Computed values

* Ir/o-Hf0.5Zr0.5O2/Ir stack in short circuit ((001)-oriented Pca2_1 film, (110)-oriented metal), 8 cation planes thick, ordered alloy, fcc Ir strained to fit the film, abrupt single-domain model, polarization counted from cubic fluorite, polarized from bottom to top, with one O vacancy in the outermost layer at the top interface, one per 79 Å², neutral cell, planes counted from the interface that the polarization points away from: r2SCAN+rVV10 (remark: not checked against measurements) out-of-plane polar offset Δz(cation–anion) at cation plane 2 0.30 Å, out-of-plane polar offset Δz(cation–anion) at cation plane 3 0.31 Å, out-of-plane polar offset Δz(cation–anion) at cation plane 4 0.31 Å, out-of-plane polar offset Δz(cation–anion) at cation plane 5 0.31 Å, out-of-plane polar offset Δz(cation–anion) at cation plane 6 0.32 Å, out-of-plane polar offset Δz(cation–anion) at cation plane 7 0.32 Å